DFT results

Ba$_6$Bi$_2$P in P2$_1$/c, No. 14 | r²SCAN+rVV10 | average net Bader charge per Ba atom 0.96 e | average net Bader charge per Bi atom -1.94 e | average net Bader charge per P atom -1.89 e
Rb2NaTlCl6 in P21/c | r²SCAN+rVV10 | average net Bader charge per Rb atom 0.88 e | average net Bader charge per Na atom 0.88 e | average net Bader charge per Tl atom 1.42 e | average net Bader charge per Cl atom -0.68 e
Y$_3$PoI$_7$ in P3m1, No. 156 | r²SCAN+rVV10 | average net Bader charge per Y atom 1.92 e | average net Bader charge per Po atom -1.05 e | average net Bader charge per I atom -0.67 e
C7H5BrO3 in P-1 | r²SCAN+rVV10 | average net Bader charge per C atom 0.31 e | average net Bader charge per H atom 0.32 e | average net Bader charge per O atom -1.23 e | average net Bader charge per Br atom -0.09 e
Li$_6$AtBr$_5$ in C2/m, No. 12 | r2SCAN meta-GGA | average net Bader charge per Li atom 0.91 e | average net Bader charge per At atom -0.85 e | average net Bader charge per Br atom -0.93 e
AgNbTeO6 in P-31c | r2SCAN meta-GGA | average net Bader charge per Ag atom 0.80 e | average net Bader charge per Nb atom 2.86 e | average net Bader charge per Te atom 3.41 e | average net Bader charge per O atom -1.18 e
C$_{13}$H$_8$CuF$_3$N$_2$Se in C2/m, No. 12 | r²SCAN+rVV10 | average net Bader charge per N atom -1.31 e | average net Bader charge per H atom 0.08 e | average net Bader charge per Cu atom 0.56 e | average net Bader charge per C atom 0.28 e | average net Bader charge per Se atom -0.22 e | average net Bader charge per F atom -0.68 e
NaCrTiS4 in Cm | r2SCAN meta-GGA | average net Bader charge per Na atom 0.87 e | average net Bader charge per Cr atom 1.40 e | average net Bader charge per Ti atom 1.89 e | average net Bader charge per S atom -1.04 e
La$_3$AsPO in P2$_1$/m, No. 11 | r²SCAN+rVV10 | average net Bader charge per La atom 1.67 e | average net Bader charge per As atom -1.83 e | average net Bader charge per P atom -1.81 e | average net Bader charge per O atom -1.36 e
Ta5GaP2 in I4/mcm | r2SCAN meta-GGA | average net Bader charge per Ta atom 0.85 e | average net Bader charge per Ga atom -1.08 e | average net Bader charge per P atom -1.58 e
Sr$_2$MgAu$_2$Zn in Ibam, No. 72 | r2SCAN meta-GGA | average net Bader charge per Sr atom 1.33 e | average net Bader charge per Mg atom 1.43 e | average net Bader charge per Au atom -2.07 e | average net Bader charge per Zn atom 0.05 e
Y$_3$Ni$_3$Ge in C2/m, No. 12 | r2SCAN meta-GGA | average net Bader charge per Y atom 1.55 e | average net Bader charge per Ni atom -1.24 e | average net Bader charge per Ge atom -0.92 e
MgPaPuO6 in P-31c | r²SCAN+U | average net Bader charge per Mg atom 1.76 e | average net Bader charge per Pa atom 3.03 e | average net Bader charge per Pu atom 2.62 e | average net Bader charge per O atom -1.24 e
C$_{16}$H$_{12}$ClFO$_3$S in P$\bar{1}$, No. 2 | r²SCAN+rVV10 | average net Bader charge per C atom 0.08 e | average net Bader charge per H atom 0.08 e | average net Bader charge per O atom -1.30 e | average net Bader charge per S atom 2.70 e | average net Bader charge per Cl atom -0.26 e | average net Bader charge per F atom -0.69 e
K2Tl3NpS6 in C2/m | r²SCAN+rVV10 | average net Bader charge per K atom 0.81 e | average net Bader charge per Tl atom 0.61 e | average net Bader charge per Np atom 1.97 e | average net Bader charge per S atom -0.90 e
Co$_{25}$Ni$_4$ in I$\bar{4}$3m, No. 217 | r2SCAN meta-GGA | average net Bader charge per Co atom 0.01 e | average net Bader charge per Ni atom -0.05 e
Na2V3Br8 in R-3m | r²SCAN+U+rVV10 | average net Bader charge per Na atom 0.88 e | average net Bader charge per V atom 1.35 e | average net Bader charge per Br atom -0.73 e
Sr2PtGe in P21/m | r2SCAN meta-GGA | average net Bader charge per Sr atom 1.34 e | average net Bader charge per Pt atom -1.63 e | average net Bader charge per Ge atom -1.05 e
Rb$_2$CeCuF$_8$ in P$\bar{1}$, No. 2 | r²SCAN+U | average net Bader charge per Rb atom 0.92 e | average net Bader charge per Ce atom 2.66 e | average net Bader charge per Cu atom 1.41 e | average net Bader charge per F atom -0.74 e
Ba$_2$Eu$_2$Cu$_2$Ti$_2$O$_{11}$ in P4/mmm, No. 123 | r²SCAN+U | average net Bader charge per Ba atom 1.58 e | average net Bader charge per Eu atom 2.06 e | average net Bader charge per Cu atom 1.11 e | average net Bader charge per Ti atom 2.37 e | average net Bader charge per O atom -1.30 e
AlPO$_4$ in C2/c, No. 15 | r2SCAN meta-GGA | average net Bader charge per Al atom 2.61 e | average net Bader charge per P atom 3.95 e | average net Bader charge per O atom -1.64 e
amarantite (Fe$_2$O(SO$_4$)$_2$·7H$_2$O) | r²SCAN+U+rVV10 | average net Bader charge per Fe atom 2.01 e | average net Bader charge per H atom 0.65 e | average net Bader charge per S atom 4.09 e | average net Bader charge per O atom -1.33 e
CrAlP in I4mm | r2SCAN meta-GGA | average net Bader charge per Cr atom -0.23 e | average net Bader charge per Al atom 1.80 e | average net Bader charge per P atom -1.57 e
WMo3Te4S4 in P-6m2 | r²SCAN+rVV10 | average net Bader charge per W atom 1.50 e | average net Bader charge per Mo atom 0.85 e | average net Bader charge per Te atom -0.27 e | average net Bader charge per S atom -0.74 e